Simulation summary

Compound & Symmetry & Theory & Remark & Energy relative to the composition-weighted average of Na$_{6}$MnCl$_{8}$ and K$_{6}$MnCl$_{8}$ in their Fm$\bar{3}$m forms [meV per atom] \\
\hline
K4Na2MnCl8 & I4/mmm & hybrid DFT (HSE06) & doubtful: it includes the strain energy of another functional's geometry & 30.59 \\